Simulation summary

When neutral antisite Ge on the Al sublattice in AlPt2CaGe in P4/nmm, #129 (30-atom cell, from the pure elements) is calculated with DFT (r2SCAN), the defect formation energy is 0.70 eV.
When a neutral Ni vacancy in NiCoY2B2N2 in P-4m2, #115 (32-atom cell, from the pure elements) is calculated with MACE-MPA-0 (machine-learned potential), the defect formation energy is 2.10 eV.